Computed values

Formula	Case	Functional	Restoring force on the SiHF2 group at t = 14.8 fs [eV/Å]	Restoring force on the SiHF2 group at t = 29.8 fs [eV/Å]	Restoring force on the SiHF2 group at t = 47.8 fs [eV/Å]	Restoring force on the SiHF2 group at t = 70.3 fs [eV/Å]	Restoring force on the SiHF2 group at t = 103.3 fs [eV/Å]
H-covered Si(110) (one H on each first-layer Si) after incorporating 1.6 HF units per nm² of surface	recoil ejection of SiHF2 from the surface, 4.869 eV center-of-mass recoil of SiHF2 along the outward normal, with its Si atom 0.91 Å below the highest atom and 1 Si-Si bond to the substrate, cell area 1.25 nm², T = 0 K, one trajectory	r²SCAN molecular dynamics	2.01	2.08	1.95	1.74	1.37